Simulation summary

We ran GGA-PBEsol on rutile (titanium dioxide) and found that its calculated band gap is 1.83 eV. Experimentally, it has a band gap of 3.0 eV (rutile).
When trigonal GaAlIn2SSe3 (space group P3m1) (m/n superlattice, m = 1, n = 1) is calculated with rVV10, the calculated band gap is 0.52 eV.
We ran MS2 on Li2InAs (space group P4/mmm) and found that its calculated band gap is 0.00 eV.
When PbCl2 (space group Fm-3m) is calculated with HSE06@PBE, the calculated band gap is 4.29 eV. In the lab, PbCl2 (orthorhombic, Pnma) shows a band gap of 4.88 eV (298 K).
When K2AgAs (space group Cmcm) is calculated with r²SCAN, the calculated band gap is 1.48 eV.
When trigonal Bi2SnInCu2Pd2 (space group P3m1) (m/n superlattice, m = 1, n = 1) is calculated with r²SCAN, the calculated band gap is 0.00 eV.
We ran GGA-PBE on monoclinic AgLiF (space group P2/m) (m/n superlattice, m = 1, n = 1) and found that its calculated band gap is 0.00 eV.
We ran LDA on orthorhombic Zn2GeSe2S2 (space group Fmm2) (m/n superlattice, m = 1, n = 1) and found that its calculated band gap is 1.72 eV.
We ran GW (G0W0 from PBE) on AlGaAs2 (space group P3m1) (1 + 1 superlattice) and found that its calculated band gap is 1.53 eV.
We ran GW (G0W0 from PBE) on 2H-copper scandium oxide (space group P6_3/mmc) and found that its calculated band gap is 3.49 eV. Measurements on CuScO2 (phase not stated) find a band gap of 3.5 eV.
When chalcopyrite AGSe (space group I-42d) is calculated with HSE06@PBE, the calculated band gap is 1.22 eV. Experimentally, AgGaSe2 (I-42d) has a band gap of 1.8 eV.
When a sheet of WS2 (two layers, turned 180°, S over a hollow) is calculated with HSE, the calculated band gap is 1.98 eV.